Calculated properties

ωB97M-V/C-PCM//B3LYP-D4 gives Si–Si bond rupture in aqueous medium with HF as the etching species (silicon represented by the cluster SiH₂(SiH₃)–SiH₃) (1 further explicit water, etchant at 1 mol/L, associative path) (remark: this method missed its lab check; the change with temperature is unreliable) a per-bond log10 TST rate (rate in s⁻¹) for 1 M etchant at T = 80 °C of -14.3.